| compound | space group | case | method | avg. 1NN radial relaxation around the defect (+ outward, − inward) [Å] | greatest distance moved by any host atom [Å] |
|---|---|---|---|---|---|
| Al2Ga4InAs7 | R3m | neutral arsenic vacancy (V_As) (site 3 of 7), calculated in a cell of 42 atoms | r2SCAN | -0.207 | 0.554 |
| Co5RuTaTi | Pmm2 | neutral cobalt vacancy (V_Co) (site 5 of 5), calculated in a cell of 32 atoms | r2SCAN | -0.037 | 0.114 |
| ordered Sn0.5Ge0.5Se | P3m1 | neutral germanium-on-tin antisite defect (Ge_Sn) (site 2 of 3), calculated in a cell of 36 atoms | r2SCAN | -0.076 | 0.121 |
| SnCrO2 | R-3m | neutral chromium vacancy (V_Cr), calculated in a cell of 28 atoms | r2SCAN | 0.264 | 0.270 |
| TaLi6KO6 | R-3m | neutral potassium vacancy (V_K), calculated in a cell of 56 atoms | r2SCAN | -0.029 | 0.091 |
| Sn2La9Mg | P4/mmm | neutral magnesium-on-tin antisite defect (Mg_Sn), calculated in a cell of 24 atoms | r2SCAN | 0.039 | 0.063 |
| SnMo3Nb3Ge | R3 | neutral germanium-on-molybdenum antisite defect (Ge_Mo), calculated in a cell of 32 atoms | r2SCAN | 0.029 | 0.147 |
| Al4GaInSb6 | Pm | neutral gallium vacancy (V_Ga), calculated in a cell of 48 atoms | r2SCAN | -0.277 | 0.548 |